Calculated properties

Formula, Space group, System, Functional, Result
Li2In2GeS6, Cc, electrons, HSE06 with spin–orbit coupling, Seebeck coefficient at 600 K (doping 1e+18 per cm³) -479 μV/K; Seebeck coefficient at 600 K (doping 1e+19 per cm³) -284 μV/K; Seebeck coefficient at 600 K (doping 1e+20 per cm³) -117 μV/K
BaMgH4, Cmcm, electrons, HSE06 with spin–orbit coupling, Seebeck coefficient at 600 K (doping 1e+18 per cm³) -626 μV/K; Seebeck coefficient at 600 K (doping 1e+19 per cm³) -429 μV/K; Seebeck coefficient at 600 K (doping 1e+20 per cm³) -241 μV/K; Seebeck coefficient at 600 K (doping 1e+21 per cm³) -102 μV/K
TaO(PO4) (tantalum oxyphosphate), Pnma, electrons, HSE06 with spin–orbit coupling, Seebeck coefficient at 600 K (doping 1e+18 per cm³) -708 μV/K; Seebeck coefficient at 600 K (doping 1e+19 per cm³) -509 μV/K; Seebeck coefficient at 600 K (doping 1e+20 per cm³) -312 μV/K; Seebeck coefficient at 600 K (doping 1e+21 per cm³) -110 μV/K
Na3AlAs2, Ibam, holes, r²SCAN with spin–orbit coupling, Seebeck coefficient at 600 K (doping 1e+18 per cm³) 743 μV/K; Seebeck coefficient at 600 K (doping 1e+19 per cm³) 545 μV/K; Seebeck coefficient at 600 K (doping 1e+20 per cm³) 347 μV/K; Seebeck coefficient at 600 K (doping 1e+21 per cm³) 152 μV/K